First-principles data

According to LAK on r2SCAN geometries, an In atom (bonded to 6 O at 2.09 to 2.39 Å) in amorphous oxide of In and Zn in the atomic ratio 2:1 (quenched structure 1, no defects) (remark: such values missed their lab check, which had only other elements; a learned potential made the glass) has a quadrupole coupling C_Q of ¹¹⁵In of 258 MHz. According to DFT-r2SCAN, an In atom (bonded to 5 O at 2.08 to 2.19 Å) in In-Ga-Zn oxide (amorphous, 10:1:1 metal atomic ratio) (quenched structure 1, no defects) (remark: such values missed their lab check, which had only other elements; a learned potential made the glass) has a quadrupole coupling C_Q of ¹¹⁵In of 176 MHz and a field-gradient asymmetry η of 0.14. According to LAK on r2SCAN geometries, an In atom (bonded to 6 O; 3.90 Å from the defect) at interstitial H (charge +1; as a hydroxyl; nearest metals Ga at 2.4 Å, Ga at 2.5 Å, Ga at 2.5 Å, Ga at 2.7 Å and In at 3.2 Å) in In-Ga-Zn oxide (amorphous, 1:3:2 metal atomic ratio) (remark: such values missed their lab check, which had only other elements; a learned potential made the glass) has a quadrupole coupling C_Q of ¹¹⁵In of -255 MHz. At the HSE06 on r2SCAN geometries level, an In atom (bonded to 6 O at 2.07 to 2.62 Å) in In-Ga-Zn oxide (amorphous, 3:1:2 metal atomic ratio) (quenched structure 6, no defects) (remark: such values missed their lab check, which had only other elements; a learned potential made the glass) shows a quadrupole coupling C_Q of ¹¹⁵In of -220 MHz. At the LAK on r2SCAN geometries level, an In atom (bonded to 5 O; 2.78 Å from the defect) at an O vacancy (charge +2; the missing O was bonded to 3 In and 1 Zn; nearest metals In at 2.1 Å, In at 2.4 Å, Zn at 2.5 Å, In at 2.8 Å and Zn at 3.1 Å) in In-Ga-Zn oxide (amorphous, 2:1:1 metal atomic ratio) (remark: such values missed their lab check, which had only other elements; a learned potential made the glass; includes a lasting rearrangement of the glass) shows a quadrupole coupling C_Q of ¹¹⁵In of 230 MHz. At the LAK on r2SCAN geometries level, an In atom (bonded to 4 O and 1 H; to 4 O without the defect; 2.30 Å from the defect) at interstitial H (charge -1; as H on metal; nearest metals Zn at 1.6 Å, Zn at 1.7 Å, In at 2.3 Å, Ga at 3.3 Å and Zn at 3.5 Å) in amorphous InGaZnO4 of low density (5.53 g/cm³) (remark: such values missed their lab check, which had only other elements; a learned potential made the glass; usually not the lowest form at this charge) shows a quadrupole coupling C_Q of ¹¹⁵In of 191 MHz. According to DFT-r2SCAN, an In atom (bonded to 6 O; to 5 O without the defect; 2.73 Å from the defect) at an O vacancy holding two H (charge +2; as one H on metal and a hydroxyl; the missing O was bonded to 4 In; nearest metals In at 2.1 Å, In at 2.2 Å, In at 2.3 Å, In at 2.7 Å and In at 3.6 Å) in In-Ga-Zn oxide (amorphous, 4:1:1 metal atomic ratio) (remark: such values missed their lab check, which had only other elements; a learned potential made the glass; includes a lasting rearrangement of the glass) has a quadrupole coupling C_Q of ¹¹⁵In of 332 MHz and a field-gradient asymmetry η of 0.66. According to HSE06 on r2SCAN geometries, an In atom (neighbours O at 2.05, 2.11, 2.12, 2.20, 2.23 and 2.27 Å; nearest metal Ga at 2.85 Å; 2.73 Å from the defect) at interstitial H (charge +1; as a hydroxyl; nearest metals In at 2.5 Å, In at 2.7 Å, In at 2.7 Å, In at 2.9 Å and In at 3.0 Å) in amorphous oxide of In and Ga in the atomic ratio 3:1 (remark: such values missed their lab check, which had only other elements; a learned potential made the glass; includes a lasting rearrangement of the glass) has a quadrupole coupling C_Q of ¹¹⁵In of -256 MHz and a field-gradient asymmetry η of 0.70. According to LAK on r2SCAN geometries, an In atom (neighbours O at 2.08, 2.12, 2.17 and 2.42 Å; H at 1.73 Å; nearest metal Zn at 3.05 Å; 1.73 Å from the defect) at an O vacancy holding two H (charge 0; as two H on metals; the missing O was bonded to 3 In and 1 Zn; nearest metals In at 2.1 Å, Zn at 2.3 Å, In at 2.5 Å, In at 2.6 Å and Zn at 3.4 Å) in In-Ga-Zn oxide (amorphous, 1:1:2 metal atomic ratio) (remark: such values missed their lab check, which had only other elements; a learned potential made the glass; includes a lasting rearrangement of the glass) has a quadrupole coupling C_Q of ¹¹⁵In of -442 MHz and a field-gradient asymmetry η of 0.64. According to LAK on r2SCAN geometries, an In atom (bonded to 5 O; to 6 O without the defect; 2.26 Å from the defect) at an O vacancy (charge 0; the missing O was bonded to 1 In and 2 Ga; nearest metals Ga at 1.5 Å, Ga at 1.5 Å, In at 2.3 Å, Ga at 2.7 Å and Ga at 3.5 Å) in In-Ga-Zn oxide (amorphous, 2:3:1 metal atomic ratio) (remark: such values missed their lab check, which had only other elements; a learned potential made the glass) has a quadrupole coupling C_Q of ¹¹⁵In of 353 MHz. According to HSE06 on r2SCAN geometries, an In atom (bonded to 5 O at 2.06 to 2.34 Å) in amorphous In-Ga-Zn oxide (In:Ga:Zn = 3:2:1) (defect-free, quenched sample 2) (remark: such values missed their lab check, which had only other elements; a learned potential made the glass) has a quadrupole coupling C_Q of ¹¹⁵In of -228 MHz. At the DFT-r2SCAN level, an In atom (bonded to 6 O at 2.14 to 2.45 Å) in In-Ga-Zn oxide (amorphous, 5:1:3 metal atomic ratio) (quenched structure 4, no defects) (remark: such values missed their lab check, which had only other elements; a learned potential made the glass) shows a quadrupole coupling C_Q of ¹¹⁵In of -85 MHz and a field-gradient asymmetry η of 0.33.